Simulation summary

Task: estimate the optB86b-vdW result for MnNi3Te4 [P-43m] (remark: not the ground state).
Answer: magnetization M 0.28 μB/atom

Task: estimate the DFT-LDA result for the (110) VWFe2 surface [P4/mmm] (slab thickness = 7.8 Å).
Answer: theoretical energy band gap 0.00 eV

Task: estimate the r2SCAN meta-GGA result for a neutral Pt_Fe center (next to 5 Ni and 7 Pt) in Fe3Pt4PdNi4 [Pm] (simulation box of 24 atoms).
Answer: average outward displacement of the defect's nearest neighbors 0.037 Å and maximum change in position of a host atom 0.080 Å

Q: What does r2SCAN meta-GGA give for a neutral Ta_Hf center in Hf2TaNb3C6 [P-3m1] (vs. pure elements, 36 atoms/cell)?
A: The formation energy E_f is 0.94 eV.

Task: estimate the HISS result for the (100) surface of Zr4NS [I41md] (7.9 Å film).
Answer: average DOS within approximately ±0.2 eV of the Fermi level 0.543 states/eV per atom

Q: What does EV93 give for the (11-20) Cd4HgSTe4 surface [R3m] (slab thickness = 9.0 Å)?
A: The ionization potential (IP) is 5.02 eV.

Q: What does r2SCAN meta-GGA give for a neutral V_C center (site 1 of 2) in TaNbC2 [R3m] (vs. pure elements, 28 atoms/cell)?
A: The formation energy E_f is 1.96 eV.

Q: What does GGA-PBEsol give for a neutral V_Zn center (next to 2 Co) in ZrCoZn4 [Pmma] (simulation box of 24 atoms)?
A: The average DOS within approximately ±0.4 eV of the Fermi level is 0.595 states/eV per atom.

Q: What does GGA-PBEsol give for the (010) GaAlS2Se surface [Cm] (slab thickness = 9.3 Å) (remark: doubtful: the cells may differ in a second way, such as a distortion that only some of them made, so their differences needn't come from the stated change)?
A: The E_vac − E_CBM is 4.08 eV.

Task: estimate the r2SCAN meta-GGA result for the (10-10) TiRhP surface [P-62m] (slab thickness = 21.5 Å) (remark: doubtful: it includes the strain energy of another functional's geometry).
Answer: surface energy σ 2.37 J/m^2

Task: estimate the r2SCAN+SOC result for K3Ta2PbO9 [P-3m1].
Answer: average DOS within approximately ±0.4 eV of the Fermi level 0.458 states/eV per atom

Task: estimate the PET-OMat-S (machine-learned potential) result for the (110) La2NiSn4 surface [Amm2] (slab thickness = 8.0 Å).
Answer: surface energy σ 0.83 J/m^2

Task: estimate the GGA-PBEsol result for CuTa2O6 [P-1].
Answer: nearest-neighbor distance averaged over all atoms 1.881 Å, unit cell dimension a 3.865 Å, b lattice parameter 5.166 Å, c-axis lattice parameter 6.422 Å and Ta–neighbour distance averaged over the 5 closest atoms 1.969 Å

Task: estimate the r2SCAN meta-GGA result for P substituting for N (site 4 of 6) in Sc2In3AlN6 [Pmm2] (1 in 12).
Answer: unit cell dimension a 3.242 Å, b lattice parameter 4.590 Å, c-axis lattice parameter 9.848 Å, average nearest-neighbor distance at the 6-coordinate dopant site 2.481 Å and change in average atomic volume 5.790 %

Task: estimate the MS1 result for a Se_As center in In4P2AsSb [I-4] (1-in-5 replacement).
Answer: theoretical widest gap in the density of states around EF 0.212 eV and theoretical occupied-unoccupied gap 0.000 eV

Q: What does SOGGA give for the (100) SrTcO3 surface [C2/m] (slab thickness = 6.1 Å) (remark: doubtful: it includes the strain energy of another functional's geometry)?
A: The surface energy σ is 0.47 J/m^2.

Task: estimate the HSE06 hybrid DFT result for the (11-20) Nb2GaC surface [R-3m] (slab thickness = 4.7 Å).
Answer: WF 3.59 eV

Task: estimate the GGA-PBEsol result for a (11-20) slab of Ba2AgSi (~9 Å thick, indexed on the ordered crystal's axes, outermost Ag replaced by Zn).
Answer: average DOS within approximately ±0.2 eV of the Fermi level 1.023 states/eV per atom

Task: estimate the HSE06 hybrid DFT result for the (100) Ce2Pd2Pb surface [P4/mbm] (slab thickness = 3.9 Å) (remark: doubtful: it includes the strain energy of another functional's geometry).
Answer: surface energy σ 1.27 J/m^2

Task: estimate the SCAN result for the (110) TiSiC2 surface [Pmc2_1] (slab thickness = 11.4 Å).
Answer: theoretical energy band gap 1.02 eV

Q: What does r2SCAN meta-GGA give for the (10-10) Nb4V2Mo3 surface [P-3m1] (slab thickness = 15.5 Å)?
A: The WF is 3.89 eV.

Q: What does r2SCAN meta-GGA give for Hf3TiRh4Si4 [Pm]?
A: The transverse sound velocity vt of the polycrystalline aggregate is 3.247 km/s and the Debye temperature from elastic constants is 433.6 K.

Q: What does r2SCAN+rVV10 give for a neutral Ge_i center in Sc2Ge2Te5 [R3m] (simulation box of 36 atoms)?
A: The average DOS within approximately ±0.4 eV of the Fermi level is 0.225 states/eV per atom.

Q: What does HSE06 hybrid DFT give for the (001) La5Ga2 surface [C2/c] (slab thickness = 4.3 Å)?
A: The WF is 2.84 eV.

Task: estimate the vdW-DF-cx result for LaYRu2Pb2Si2 [P-1].
Answer: average DOS within approximately ±0.4 eV of the Fermi level 0.427 states/eV per atom

Q: What does HSE06 hybrid DFT give for the (100) NbPd8 surface [I4/mmm] (slab thickness = 4.1 Å)?
A: The average DOS within approximately ±0.2 eV of the Fermi level is 0.539 states/eV per atom.

Q: What does r2SCAN meta-GGA give for Na2TaNbO6 [R3]?
A: The me* is 0.76 m_e.

Q: What does GGA-PBEsol give for the (010) surface of Tl4InI5 [Immm] (10.3 Å film)?
A: The E_vac − E_CBM is 3.10 eV.

Task: estimate the r2SCAN+SOC result for a Ba_La center in La3Pd4 [R-3] (1-in-12 replacement) (remark: doubtful: it includes the strain energy of another functional's geometry).
Answer: energy of substitution 0.90 eV

Task: estimate the GGA-PBEsol result for the (100) surface of ZrSnO4 [I-4m2] (7.9 Å film).
Answer: surface energy σ 1.00 J/m^2

Task: estimate the SOGGA11 result for a Ti_In center in weberite-type MgAg2InF7 (1-in-4 replacement) (remark: doubtful: it includes the strain energy of another functional's geometry).
Answer: energy of substitution -2.79 eV

Task: estimate the HSE06 hybrid DFT result for the (110) SnAu surface [Pm-3m] (slab thickness = 7.4 Å) (remark: doubtful: it includes the strain energy of another functional's geometry).
Answer: surface energy σ 0.36 J/m^2